DFT results

When the reaction CH4(g) → CH3* + H* (dissociative adsorption; CH3 goes to the In adatom and H to the N rest atom) at an adatom and the nearest rest atom (bare In and bare N) on clean InN(000-1)-2×2 with In adatoms (1.30 nm² cell) is calculated with r2SCAN+rVV10, the length of the new C-In bond in the product is 2.15 Å and the length of the new H-N bond in the product is 1.02 Å.